Calculated properties

formula  space group  case  theory  remark  result
LaGeSi  F222  -  GGA-PBE  -  lattice parameter along the a axis 6.059 Å; lattice parameter b 6.061 Å; lattice parameter c 15.08 Å; mass per unit volume 5.748 g/cm^3; average nearest-neighbor distance ⟨d$_{NN}$⟩ 2.714 Å; average distance between La and its 12 nearest neighbours 3.288 Å
TaFeS$_{4}$  P-6m2  neutral vacant Fe site, 24-atom supercell, elemental reference states  PET-OMat-S (machine-learned potential)  doubtful: it includes the strain energy of another functional's geometry  formation enthalpy 1.0 eV
WSSe  -  neutral S antisite on the Se site in a sheet, 36-atom supercell, elemental reference states  DFT-LDA  doubtful: it includes the strain energy of another functional's geometry  formation enthalpy -0.6 eV
HfS$_{2}$  P6$_{3}$/mmc  -  DFT-LDA  doubtful  N(E) within ~0.2 eV of E$_{F}$ 0.186 states/eV per atom
(100) NiPtGe$_{2}$ surface  Pmn2$_{1}$  5.4 Å thin film  GGA-PBEsol  -  N(E) within ~0.4 eV of E$_{F}$ 0.535 states/eV per atom
(11-20) GaInNAs surface  P3m1  3.7 Å thin film  GGA-PBEsol  -  EA 3.6 eV
(001) anatase HfO$_{2}$ surface  -  13.1 Å thin film  MACE-MPA-0 (machine-learned potential)  -  specific surface energy 1.2 J/m²
In$_{2}$BAlN$_{4}$  I-4  Zn-on-In substitution (site 2 of 2), substituted fraction x = 1/10  HSE06+D3(BJ)  -  calculated largest spacing between adjacent energy levels near the Fermi level 1.911 eV; calculated gap between the highest occupied and lowest unoccupied levels 0.273 eV; highest spin magnetic moment among all atomic sites 0.122 μB
CdS  -  (11-20)-oriented slab, ca. 8 Å thick, outermost sulfur exchanged for selenium  GGA-PBEsol  -  average nearest-neighbor distance ⟨d$_{NN}$⟩ 2.516 Å; thickness t measured between outermost atomic centres 6.837 Å; nearest-neighbor distance between a substituted site and the rest of the film 2.556 Å
L12 Cu$_{3}$Pt  -  -  GGA-PBE  -  V/N 13 Å3/atom
cubic Laves phase Pd$_{2}$Ca  -  Cd-on-Pd substitution, substituted fraction x = 1/16  GGA-PBE  -  substitution energy E$_{sub}$ 0.3 eV
YTaSe6  Pm  ultrathin sheet, 2 layers  r2SCAN meta-GGA  doubtful  work function 5.7 eV